r2SCAN on HSE06 geometries gives N_Al in wurtzite aluminum nitride (charge -3, spin 1/2, about C1 symmetry, nucleus: Al with 4 N at 1.81 to 1.90 Å, 2.33 Å from the atom with the most spin) a ²⁷Al quadrupolar coupling constant of -7.23 MHz and a ∫(ρ↑ − ρ↓) dV over the atom's Voronoi cell of 0.006 electrons.
DD-PBE0 on HSE06 geometries predicts that Si_Al-V_Al in sapphire (alumina) (charge 0, spin 1, about C1 symmetry, nucleus: Al with 6 O at 1.82 to 2.00 Å, 1.94 Å from the atom with the most spin) has a ²⁷Al quadrupolar coupling constant of 3.40 MHz and a ∫(ρ↑ − ρ↓) dV over the atom's Voronoi cell of -0.007 electrons.